Simulation summary

Within r2SCAN on HSE06 geometries, F on O's site next to Y on Ge's site in alpha-quartz GeO2 [P3121] (charge +1, spin 1/2, about C1 symmetry, nucleus: Ge with 4 O at 1.71 to 1.77 Å, 4.03 Å from the atom with the most spin) is found to have a ⁷³Ge NQCC (eQV_zz/h) of 27.5 MHz and an integrated spin magnetization in the atom's Voronoi volume of 0.000 electrons.